Calculated properties

At the HSE06 ΔSCF on r2SCAN+rVV10 geometries level, a surface Hf atom (bonded to 6 O and H; 1.6 Å below the adsorbate-free surface's top heavy atom; one of 2 alike) beside intact adsorbed Si2H6 on hydroxylated monoclinic HfO2(-111), with 2.3 terminal OH and 2.3 bridging OH per nm² (coverage 0.76 per nm²) (remark: its lab check passed, but had no case like this; less sure for a transition metal in a compound) shows a Hf 4f7/2 binding energy shift relative to the substrate peak of 0.02 eV.